Calculated properties

Calculations on an O atom (bonded to 3 In and 1 Zn; 2.43 Å from the defect) at an O vacancy with one H 2.9 Å away (charge -1; as H on metal; the missing O was bonded to 1 In and 3 Zn; the metals nearest to the vacant site are Zn at 1.5 Å, Zn at 1.6 Å, Zn at 1.9 Å, In at 2.7 Å and In at 2.9 Å) in amorphous indium zinc oxide with an atomic In:Zn ratio of 1:2 with HSE06 on r2SCAN geometries (remark: such values missed their lab check; a learned potential made the glass; metals trap two of the electrons, and in HSE06 such forms are almost never as stable as charge +1; the sign means little, as η is near 1) yield a ¹⁷O quadrupolar coupling constant C_Q of 1.70 MHz.
Calculations on wurtzite GaN co-doped with Ca (8.33% of cation sites) and Ti (8.33% of cation sites) ((0001) film at 0% biaxial strain, one quasi-random Ga40Ca4Ti4N48 cell, single domain) with DFT (LDA) (remark: not checked against measurements) yield a piezoelectric tensor component e33 of 1.19 C/m2, a piezoelectric tensor component e31 of -0.38 C/m2, a piezoelectric tensor component e15 of -0.31 C/m2 and an effective thin-film piezoelectric coefficient e31,f of -0.81 C/m2.
With PBEsol on r2SCAN geometries, we obtain for Nb migration by the vacancy mechanism in Mo3Si in Pm-3n (on Mo's site, paired with a vacancy of Mo) (remark: not checked against measurements) an E_b(solute–vacancy), with E_b > 0 for attraction of 0.11 eV.
With harmonic transition-state theory on optB88-vdW//rev-vdW-DF2, we obtain for the ALD surface step H2O2* + Cl* → OOH* + HCl* on Mo(110) with 8.9 nm⁻² of preadsorbed Cl (1.12 nm² cell) (remark: the same calculation in rev-vdW-DF2 missed its lab check on clean surfaces' barriers; an adsorbed state may be short-lived; only a state on top of the layer, and a chemisorbed one may have been missed; the saddle has no imaginary mode on a rigid slab; the layer rearranges into a higher form than its reference, and a lower one may exist; may be too fast, as any rise to the separated fragments isn't counted; a reactant or product has no intact minimum) a common logarithm of the rate constant of the forward reaction in s⁻¹ per site, at 200 °C and unit coverages of 5.2, a common logarithm of the rate constant of the forward reaction in s⁻¹ per site, at 300 °C and unit coverages of 6.1 and a common logarithm of the rate constant of the forward reaction in s⁻¹ per site, at 400 °C and unit coverages of 6.8.
With RPBE on rescaled r2SCAN geometries, we obtain for an interstitial boron atom (B_{i}) in dititanium nitride (Ti2N) in No. 136 (most stable site, B taken from B2H6 with release of H2) (remark: not checked against measurements) a dissolution energy neglecting zero-point vibrations of 0.73 eV and a dissolution energy with r2SCAN zero-point correction of 0.41 eV.
With transition-state theory with Eckart tunneling on PW6B95-D3(BJ)//ωB97X-D3(BJ), we obtain for Ni(CH2CHCH2)Cp + SiH(CH3)3 → NiHCp + Si(CH2CHCH2)(CH3)3 (ligand exchange, gas phase) (remark: not checked against measurements; part of the path wasn't followed, so the barrier may be higher; needs a change of spin, so may be far slower) a log₁₀ k_∞ at 100 °C (singlet PES, k_∞ in cm³ molec⁻¹ s⁻¹) of -31.0, a log₁₀ k_∞ at 200 °C (singlet PES, k_∞ in cm³ molec⁻¹ s⁻¹) of -27.6, a log₁₀ k_∞ at 300 °C (singlet PES, k_∞ in cm³ molec⁻¹ s⁻¹) of -25.4 and a log₁₀ k_∞ at 400 °C (singlet PES, k_∞ in cm³ molec⁻¹ s⁻¹) of -23.9.
Calculations on a Zn atom (bonded to 5 O at 2.03 to 2.12 Å) in non-crystalline In–Ga–Zn oxide with [In]:[Ga]:[Zn] = 2:3:1 (defect-free, quenched sample 3) with DFT (r2SCAN) (remark: such values missed their lab check; a learned potential made the glass) yield a ⁶⁷Zn NMR quadrupolar coupling parameter C_Q of 18.7 MHz and an asymmetry η_Q of the quadrupole coupling tensor of 0.39.
With r2SCAN+rVV10//rev-vdW-DF2, we obtain for the elementary step AlH(CH3)* + * → Al(CH3)* + H* on NiAl(100) with Al termination (remark: this method puts whole depositions too far uphill) a ΔE_rxn (species adsorbed separately) of -0.23 eV.
With ωB97M-V//ωB97X-D3(BJ), we obtain for the gas-phase dissociative ionization e⁻ + NbF5(OMe2) → NbF5⁺ + Me2O + 2 e⁻ (remark: not checked against measurements) a thermodynamic threshold energy at 0 K of 14.24 eV.
With PBE0-D3(BJ)/SMD//B3LYP-D4, we obtain for the aqueous cleavage of the Ge-Ge bond of Ge(OGeH3)(GeH3)2-GeH3 (a cluster model of germanium under its native oxide) by F⁻ (3 further explicit waters, etchant at 1 mol/L, direct path with no adduct) (remark: this method missed its lab check; no saddle was found, so a constrained structure stands in for it) a Gibbs free energy of the first transition state (Ge-F bond formation and Ge-Ge bond cleavage) relative to the separated reactants at 25 °C of 126.4 kJ/mol.
Calculations on Si–Ge bond cleavage in SiH2(GeH3)-GeH3 (a cluster model of SiGe) by HF in aqueous solution (4 further explicit waters, etchant at 1 mol/L, associative path) with LC-ωPBE-D3(BJ)/SMD//B3LYP-D4 (remark: this method missed its lab check; a structure keeps a stray imaginary mode; ωB97M-V's barriers for Ge and SiGe are far above those from measured etch rates) yield a maximum Gibbs energy rise from the reactants or any minimum to a later transition state at 25 °C of 114.3 kJ/mol and a per-bond log10 TST rate (rate in s⁻¹) for 1 M etchant at T = 25 °C of -7.2.
With DFT (r2SCAN), we obtain for a Zn atom (bonded to 4 O at 1.84 to 2.01 Å) in amorphous In-Ga-Zn oxide (In:Ga:Zn = 3:1:1) (defect-free, quenched sample 8) (remark: such values missed their lab check; a learned potential made the glass; the sign means little, as η is near 1) a ⁶⁷Zn NMR quadrupolar coupling parameter C_Q of 20.4 MHz and an asymmetry η_Q of the quadrupole coupling tensor of 0.90.
Calculations on carbon incorporated on the oxygen sublattice (C_{O}) in alpha-alumina in No. 167 (net spin 1 μB at charge -1 and 0 μB at charge -2, in a metastable form at charge -1) with hybrid DFT (HSE06) yield a (2-/-) thermodynamic transition level above the valence band edge of 4.21 eV and a (2-/-) thermodynamic transition level below the conduction band edge of 3.91 eV.
Calculations on a complex of oxygen incorporated on the fluorine sublattice and yttrium incorporated on the calcium sublattice (O_{F}–Y_{Ca}) in α-calcium fluoride (in its lowest form at each charge) with DD-r2SCAN (remark: not checked against measurements) yield an elastic dipole P at charge 0, with P_ij = P δ_ij (positive for expansion of the host) of 0.3 eV.
With G0W0@ωB97X-D3(BJ)//ωB97X-D3(BJ), we obtain for gaseous CdCl (name: cadmium monochloride) (remark: not checked against measurements) a binding energy of occupied level 1, counted from the highest, with levels of like energy grouped of 8.6 eV, a binding energy of occupied level 2, counted from the highest, with levels of like energy grouped of 10.8 eV, a binding energy of occupied level 3, counted from the highest, with levels of like energy grouped of 11.6 eV, a binding energy of occupied level 4, counted from the highest, with levels of like energy grouped of 12.3 eV, a binding energy of occupied level 5, counted from the highest, with levels of like energy grouped of 18.8 eV and a binding energy of occupied level 6, counted from the highest, with levels of like energy grouped of 19.0 eV.
With DFT (r2SCAN), we obtain for Cl on S's site next to Nb on W's site in 2H-WS2 in P63/mmc (2H polytype, at the measured lattice, charge 0, atom: S with 2 W at 2.40 Å and 1 Nb at 2.44 Å, 2.4 Å from the defect) a QTAIM atomic charge of S in the ground state of -0.74 e and a shift in the QTAIM atomic charge of S from its value in the defect-free crystal of -0.06 e.
Calculations on a surface O atom (bonded to 2 Ti, and to Ti of the adsorbate; 1.1 Å below the adsorbate-free surface's top heavy atom) beside the adsorbed product of the step O-H* + Ti(OMe)4 → O-Ti(OMe)3* + MeOH on (001)-oriented anatase TiO2 after surface hydroxylation (4.7 × 10¹⁴ terminal OH groups/cm²) (coverage 0.78 per nm²) with r2SCAN+rVV10 (remark: the real surface's full reconstruction is left out; the product may have lower forms) yield a shortest O-Ti bond distance of 1.96 Å, a d_max(O–Ti) of 2.37 Å and a surface–adsorbate O–Ti bond length of 1.88 Å.
With r2SCAN-D4/SMD//B3LYP-D4, we obtain for germanium-silicon bond oxidation by an aqueous etchant of H2O2 plus HCl in the GeH3-SiH3 cluster used to model SiGe (3 further explicit waters, etchant at 1 mol/L, its parts already together, one-step oxidation) (remark: this method missed its lab check) a ΔG_RC relative to isolated reactants (T = 25 °C) of 31.9 kJ/mol, a transition-state Gibbs free energy relative to separated reactants, Ge-O and Si-O formation, Ge-Si and O-O cleavage and 2 H transfers at 25 °C of 107.9 kJ/mol and a ΔG of the product complex vs. separated reactants (25 °C) of -399.7 kJ/mol.
Calculations on gaseous GaH(OiPr) (name: hydrido(isopropoxo)gallium) with binary-encounter-Bethe (BEB) theory on G0W0 levels//ωB97X-D3(BJ) (remark: not checked against measurements) yield a total EI cross section (50 eV) of 13.3 Å², a total EI cross section (70 eV) of 14.2 Å², a total EI cross section (100 eV) of 13.9 Å², a total EI cross section (200 eV) of 11.3 Å², a total EI cross section (500 eV) of 6.94 Å² and a total EI cross section (1000 eV) of 4.32 Å².
With optB86b-vdW, we obtain for MoS2 (6 layers) in stacking configuration AbA→BcB→CaC→AbA→CaC→BcB (sites lettered from the bottom, anions in capitals) (remark: not checked against measurements) an average electrostatic potential at the atoms of layer 2 relative to those of layer 1 (layers numbered from the bottom) of -50.2 mV, an average electrostatic potential at the atoms of layer 3 relative to those of layer 2 (layers numbered from the bottom) of -59.3 mV, an average electrostatic potential at the atoms of layer 4 relative to those of layer 3 (layers numbered from the bottom) of -57.8 mV, an average electrostatic potential at the atoms of layer 5 relative to those of layer 4 (layers numbered from the bottom) of 57.7 mV and an average electrostatic potential at the atoms of layer 6 relative to those of layer 5 (layers numbered from the bottom) of 50.2 mV.
Calculations on the second transition state in the aqueous cleavage of the Si-N bond of Si(OSiH3)3-NHSiH3 (a cluster model of silicon oxynitride) by F⁻ with NH4⁺ (3 further explicit waters, etchant at 1 mol/L, its parts already together, associative path; at this point: H transfer) with ωB97M-V/SMD//B3LYP-D4 yield a Wiberg index of the scissile Si–N bond to the leaving group of 0.54, an intrinsic atomic orbital (IAO) charge on the Si center of 1.85 e and an IAO charge on the leaving N of -1.06 e.
Calculations on a Ru atom (bonded to 4 O, and to As of the surface) of intact adsorbed RuO4 on bare, unpassivated (110) In0.5Ga0.5As (coverage 0.69 per nm²) with PBEsol ΔSCF on r2SCAN+rVV10 geometries (remark: its lab check passed, but had no case like this; the alloy is an ordered stand-in; its calibration, in a metal, may not carry over; a bond of the surface opens; less sure, as electrons probably drifted into a level that the hole pulls down; less sure for a transition metal in a compound) yield a binding energy E_b of the ruthenium 3d5/2 level with respect to the vacuum level of the surface without adsorbates (calibrated to one measured line) of 287.96 eV.
Calculations on a freestanding (111) thin film (t = 0.65 nm) of ScAl2 in No. 227 (5 atomic layers, both faces Al-terminated and cut 1.64 Å above the next Sc layer, 300 K, current along [1-21]) with PBEsol on rescaled r2SCAN geometries (remark: not checked against measurements; very sensitive to the Fermi level) yield a ballistic conductance per unit width of 3.70 G₀/nm, a ballistic Landauer conductance per cross-sectional area G/A of 0.440 ×10¹⁵ S/m², a ballistic conductance per unit area relative to bulk of 0.804 and an electrical conductivity normalized to the bulk value for the same constant relaxation time of 0.704.
With r2SCAN on r2SCAN+rVV10 geometries, we obtain for intact adsorbed EtCOOH on monoclinic HfO2(-111) fluorinated to 18.3 F atoms/nm² (coverage 0.76 per nm²) (remark: the surface is metastable, as it has a lower form; a bond of the surface opens) a ΔVL on adsorption with respect to the adsorbate-free substrate of -0.79 eV.
With transition-state theory on RPBE//r2SCAN+rVV10, we obtain for the etch step (*N)2(*NH)SiH + HF(g) + H2O(g) → (*N)2SiHF···*NH2 + H2O(g) (HF adding across the Si-N back bond (to *NH), with H2O as the proton's relay) on β-Si3N4(0001) with 6.0 NH2 and 6.0 NH per nm² (1.50 nm² cell) (remark: r2SCAN+rVV10 missed its lab check on barriers) a log10 k (k in s⁻¹, reaction from the adsorbed state, 25 °C) of -7.0, a log10 k (k in s⁻¹, reaction from the adsorbed state, 250 °C) of 1.3 and a log10 k (k in s⁻¹, reaction from the adsorbed state, 600 °C) of 5.6.
With PBEsol on rescaled r2SCAN geometries, we obtain for cleavage fracture on (10-11) planes in titanium diboride (TiB2) in No. 191 (AlB2-type structure, cut between atomic planes 1.36 Å apart, with B outermost on both sides) (remark: not checked against measurements) a relaxed work of separation W_sep in the 1×1 surface cell (both surfaces combined) of 7.00 J m⁻², an unrelaxed work of separation (both surfaces combined) of 7.48 J m⁻² and a maximum traction under rigid separation (estimated at the r2SCAN peak-traction opening) of 59.0 GPa.
With r2SCAN on HSE06 geometries, we obtain for technetium incorporated on the silicon sublattice (Tc_{Si}) in α-quartz silica in No. 154 (charge -1, spin 2, about C2 symmetry, nucleus: O with 2 Si at 1.61 to 1.63 Å, 4.24 Å from the atom with the most spin, mean of 2 alike) an e²qQ/h for ¹⁷O of -4.52 MHz and a local spin population from Voronoi analysis of 0.007 electrons.
Calculations on Cl on Si's site near Si on Ti's site in titanium disilicide (TiSi2) in No. 70 (with a the shortest axis and c the longest) with PBEsol + defect scattering theory (remark: not checked against measurements) yield a Tr(Δρ_0)/(3c) (c → 0) of 35.2 μΩ cm per at.%.
Calculations on an O atom (bonded to 1 In, 1 Ga and 1 Zn; 2.93 Å from the defect) at an O vacancy with one H 3.6 Å away (charge -1; as H on metal; the missing O was bonded to 3 In and 1 Ga; the metals nearest to the vacant site are Zn at 1.5 Å, Ga at 1.6 Å, In at 2.5 Å, Zn at 2.8 Å and Zn at 3.5 Å) in non-crystalline In–Ga–Zn oxide with [In]:[Ga]:[Zn] = 3:1:2 with HSE06 on r2SCAN geometries (remark: such values missed their lab check; a learned potential made the glass; it may ionize in a larger cell; metals trap two of the electrons, and in HSE06 such forms are almost never as stable as charge +1) yield a ¹⁷O quadrupolar coupling constant C_Q of 4.33 MHz.
Calculations on polar orthorhombic (Pca21) HfO2 with Y on 12.5% of the cation sites and compensating vacancies on 3.12% of the O sites ((111) film at 0% biaxial strain, one quasi-random Hf28Y4O62 cell, uniform polarization reversal with oxygen crossing the cation planes, through Pbcm) with DFT (LDA) (remark: the same calculation in r2SCAN+rVV10 missed its lab check; real films switch at far lower fields) yield a homogeneous-switching coercive field from the path's steepest slope, forward of 25.1 MV/cm and an intrinsic coercive field from max. dE/dP along the path, backward switching of 29.5 MV/cm.
With DD-RSH-CAM, we obtain for beryllium incorporated on the silicon sublattice (Be_{Si}) in zircon-type hafnium silicate (remark: this charge state isn't settled) a d_NN(Be–O) at q = +2 of 1.42 Å, a Δr(Be) from the lattice site, q = +2 of 0.43 Å, a d_NN(Be–O) at q = +1 of 1.52 Å, a Δr(Be) from the lattice site, q = +1 of 0.17 Å, a d_NN(Be–O) at q = 0 of 1.57 Å and a Δr(Be) from the lattice site, q = 0 of 0.21 Å.
With DFT (r2SCAN), we obtain for H_i near the SiO2/Si0.5Ge0.5(001) interface, Si0.5Ge0.5 strained to Si (0.9 Å into the amorphous SiO2 from interface 2, bonded to 1 O at charge +1, bonded to 1 Si at charge -1) (remark: one site in one model; its rebonding leaves an atom further out short of a bond; the same calculation in HSE06 missed its lab check) a disproportionation energy U_eff for 2 D^q → D^(q+1) + D^(q−1), q = 0 of 0.30 eV.